Computed values

Calculations on Co₃SrCs₂F₁₂ in C2/m with r²SCAN+U shifted to the HSE06 gap yield a refractive index at 589 nm (at 45° from b) of 1.50, a refractive index at 589 nm (at 46° from b) of 1.60 and a refractive index at 589 nm (at 7° from a) of 1.63. With r²SCAN, we obtain for AuCu₂Ca₂ in C2/m a states at the Fermi level of 0.42 per eV per atom. With r²SCAN+rVV10, we obtain for YbNaP₂S₆ in P-1 a net magnetic moment of 0.0 μB/atom. With r²SCAN, we obtain for Pd₃Ni₅ in P4/mmm a permittivity at 633 nm (ε1) of -15 and a permittivity at 633 nm (ε2) of 18. Calculations on AsS₂ in P-1 with r²SCAN+rVV10 yield a field gradient Vzz (As) of -16.4 ×10²¹ V/m², a field gradient's asymmetry (As) of 0.24, a quadrupole coupling size (As) of 123 MHz and a highest NQR line (As) of 62.2 MHz. With r²SCAN+rVV10, we obtain for ordered InTe₀.₅Se₀.₅ in P-6m2 a mean electron effective mass of 0.11 m_e. Calculations on SnTbRbBr₆ in P312 with r²SCAN+rVV10 shifted to the HSE06 gap yield a refractive index at 589 nm (across c) of 2.00 and a refractive index at 589 nm (along c) of 1.93. With r²SCAN, we obtain for V2Ni6Pt in C2/m an interband ε2 (3 eV) of 18 and an interband ε2 (5 eV) of 5.7. With r²SCAN, we obtain for Pd9Bi2Sb in P4/mmm a bulk modulus of 144 GPa. With r²SCAN, we obtain for RhNiCeSi₂ in P4/nmm a field gradient Vzz (Ni) of -0.69 ×10²¹ V/m², a field gradient's asymmetry (Ni) of 0.16, a quadrupole coupling size (Ni) of 2.71 MHz, a highest NQR line (Ni) of 1.36 MHz, a field gradient Vzz (Rh) of -1.36 ×10²¹ V/m² and a field gradient's asymmetry (Rh) of 0.24. Calculations on AuHoO₃ in P2₁/m with r²SCAN yield a hole mass (at 3° from [101]) of 1.1 m_e, a hole mass (along b) of 1.1 m_e and a hole mass (at 28° from a) of 7.2 m_e. With r²SCAN+U, we obtain for VInBaF₆ in P3m1 a gap slope with pressure of -5.3 meV/GPa, a calculated gap slope with log volume of 0.24 eV, a calculated least direct gap slope with log volume of 0.41 eV, a log moment slope with log volume of 0.01 and a hydrostatic bulk modulus of 44.8 GPa. Calculations on Ir₆LaSi₄ in P-6m2 with r²SCAN yield a permittivity at 633 nm (ε1) of 13 and a permittivity at 633 nm (ε2) of 18. Calculations on C₂₄H₁₈Cl₄N₂O₈ in P-1 with r²SCAN+rVV10 yield an electrons per atom (filled shells, C 2p) of 2.5, a band centre from the valence band top (filled shells, C 2p) of -6.07 eV, an electrons per atom (filled shells, H 1s) of 0.6, a band centre from the valence band top (filled shells, H 1s) of -6.83 eV, an electrons per atom (filled shells, O 2p) of 4.6 and a band centre from the valence band top (filled shells, O 2p) of -4.52 eV. Calculations on C₁₇H₁₄O₃S in P-1 with r²SCAN+rVV10 yield a mean Bader basin volume (C) of 10.7 Å³, a mean Bader basin volume (H) of 6.5 Å³, a mean Bader basin volume (O) of 17.1 Å³ and a mean Bader basin volume (S) of 5.6 Å³. Calculations on Ir₃RhNi₂ in C2/c with r²SCAN yield a states at the Fermi level of 1.08 per eV per atom.